Task: estimate the r2SCAN+U+rVV10 result for HgFeCl2 (space group C2/m).
Answer: mean Bader effective charge QB of Hg 0.02 e, mean Bader effective charge QB of Fe 1.35 e and mean Bader effective charge QB of Cl -0.69 e

Task: estimate the r2SCAN meta-GGA result for Sr5Si2N6 (space group #12).
Answer: mean Bader effective charge QB of Sr 1.46 e, mean Bader effective charge QB of Si 3.05 e and mean Bader effective charge QB of N -2.24 e

Q: What does r2SCAN meta-GGA give for Ti2Ru5B4 (space group Pbam)?
A: The mean Bader effective charge QB of Ti is 1.51 e, the mean Bader effective charge QB of Ru is -0.36 e and the mean Bader effective charge QB of B is -0.30 e.

Task: estimate the r2SCAN meta-GGA result for InAu8Ag2 (space group #12).
Answer: mean Bader effective charge QB of Ag 0.28 e, mean Bader effective charge QB of Au -0.19 e and mean Bader effective charge QB of In 0.92 e

Q: What does r2SCAN+U give for Cr2Sc2O7 (space group #12)?
A: The mean Bader effective charge QB of Sc is 2.14 e, the mean Bader effective charge QB of Cr is 2.06 e and the mean Bader effective charge QB of O is -1.20 e.

Task: estimate the r2SCAN meta-GGA result for Ga2Rh2Sr (space group #129).
Answer: mean Bader effective charge QB of Sr 1.40 e, mean Bader effective charge QB of Rh -0.95 e and mean Bader effective charge QB of Ga 0.25 e

Q: What does r2SCAN+rVV10 give for UCaSr2S6 (space group #14)?
A: The mean Bader effective charge QB of Sr is 1.57 e, the mean Bader effective charge QB of Ca is 1.51 e, the mean Bader effective charge QB of U is 2.21 e and the mean Bader effective charge QB of S is -1.14 e.

Q: What does r2SCAN meta-GGA give for Ni9Hf2Y (space group #166)?
A: The mean Bader effective charge QB of Y is 1.67 e, the mean Bader effective charge QB of Hf is 1.54 e and the mean Bader effective charge QB of Ni is -0.53 e.

Task: estimate the r2SCAN+rVV10 result for PtSrBa3 (space group #12).
Answer: mean Bader effective charge QB of Ba 0.68 e, mean Bader effective charge QB of Sr 0.03 e and mean Bader effective charge QB of Pt -2.06 e

Task: estimate the r2SCAN meta-GGA result for Pt9NbMg2 (space group #123).
Answer: mean Bader effective charge QB of Mg 1.66 e, mean Bader effective charge QB of Nb 1.74 e and mean Bader effective charge QB of Pt -0.56 e

Q: What does r2SCAN meta-GGA give for Ir4Y2Ge3Si (space group #115)?
A: The mean Bader effective charge QB of Y is 1.83 e, the mean Bader effective charge QB of Ir is -1.39 e, the mean Bader effective charge QB of Ge is 0.31 e and the mean Bader effective charge QB of Si is 0.96 e.

Task: estimate the r2SCAN meta-GGA result for Al4Zn3AgLa2 (space group #115).
Answer: mean Bader effective charge QB of La 1.43 e, mean Bader effective charge QB of Ag -1.47 e, mean Bader effective charge QB of Zn -1.32 e and mean Bader effective charge QB of Al 0.65 e

Task: estimate the r2SCAN meta-GGA result for ScRuGa (space group P-62m).
Answer: mean Bader effective charge QB of Sc 1.57 e, mean Bader effective charge QB of Ru -1.10 e and mean Bader effective charge QB of Ga -0.47 e

Q: What does r2SCAN meta-GGA give for Ta2ZrP (space group #63)?
A: The mean Bader effective charge QB of Zr is 1.31 e, the mean Bader effective charge QB of Ta is 0.26 e and the mean Bader effective charge QB of P is -1.83 e.

Task: estimate the r2SCAN meta-GGA result for Mg6Ga5N (space group R-3c).
Answer: mean Bader effective charge QB of Mg 1.58 e, mean Bader effective charge QB of Ga -1.39 e and mean Bader effective charge QB of N -2.56 e

Q: What does r2SCAN meta-GGA give for ZnCsPO4 (space group #62)?
A: The mean Bader effective charge QB of Cs is 0.90 e, the mean Bader effective charge QB of Zn is 1.42 e, the mean Bader effective charge QB of P is 3.89 e and the mean Bader effective charge QB of O is -1.55 e.